According to HSE12, SnSi9 (Imm2) has a harmonic average of the effective mass of holes over crystal directions of 0.268 m0.
According to N12, Zn5S2Te3 (Imm2) has a harmonic average of the effective mass of holes over crystal directions of 0.373 m0.
According to r²SCAN, MgIn2Se2Te2 (C2, #5) has a harmonic average of the effective mass of holes over crystal directions of 0.331 m0.
According to r²SCAN, HgSiF6 (R-3, #148) has a harmonic average of the effective mass of holes over crystal directions of 2.668 m0.
At the MGGAC level, SrVNO2 (P4mm) (remark: doubtful) shows a harmonic average of the effective mass of holes over crystal directions of 1.429 m0.
At the HSE06 level, Ba2ZnO2Br2 (C2/m, #12) (remark: doubtful) shows a harmonic average of the effective mass of holes over crystal directions of 1.867 m0.
According to LDA, CsScSe2 (R3m, #160) has a harmonic average of the effective mass of holes over crystal directions of 0.427 m0.
According to r²SCAN, CsN3 (R-3m, #166) (remark: doubtful: two programs disagree under PBEsol) has a harmonic average of the effective mass of holes over crystal directions of 2.467 m0.
According to LDA (VWN), Na2LiSb (P63/mmc, #194) has a harmonic average of the effective mass of holes over crystal directions of 0.299 m0.
According to rVV10, H2GaBr5 (P1, #1) has a harmonic average of the effective mass of holes over crystal directions of 1.105 m0, a G_VRH of 5.74 GPa, a VRH Young's modulus of 14.32 GPa and a νH of 0.247.
At the r²SCAN level, ZnInGaSeS2Te (P1, #1) shows a harmonic average of the effective mass of holes over crystal directions of 0.381 m0, a max. Γ phonon freq. (computed cell) of 328.5 cm^-1 and an enthalpy of mixing ΔH_mix from the P1 end members ZnInGaSe3Te and ZnInGaS3Te of 1.848 meV atom⁻¹.
At the r²SCAN level, BaNb2O6 (C2/m) (remark: doubtful) shows a harmonic average of the effective mass of holes over crystal directions of 1.410 m0.
At the TASK level, BaBi2O6 (P-31m, #162) (remark: doubtful) shows a harmonic average of the effective mass of holes over crystal directions of 2.288 m0.
At the r²SCAN level, chalcopyrite LiGaSe2 shows a harmonic average of the effective mass of holes over crystal directions of 0.489 m0 and a max. Γ phonon freq. (computed cell) of 339.8 cm^-1.
According to HSE06, CsRb2YI6 (R3, #146) (remark: doubtful) has a harmonic average of the effective mass of holes over crystal directions of 5.936 m0.
According to AK13, CaCdF4 (Pmmn, #59) (superlattice with a 2 + 2 repeat) (remark: doubtful) has a harmonic average of the effective mass of holes over crystal directions of 3.188 m0.